r²SCAN run on Sc5Sb (space group P-62m, No. 189) finished: formation energy per atom = -0.33 eV/atom
r²SCAN run on Tl2UZrO6 (space group Fm-3m, No. 225) finished: formation energy per atom = -2.66 eV/atom
r2SCAN+rVV10 run on CsAgTe2 (space group C2/m) finished: formation energy per atom = -0.61 eV/atom
r2SCAN+U run on BaSrNbWO6 (space group F-43m, No. 216) finished: formation energy per atom = -2.94 eV/atom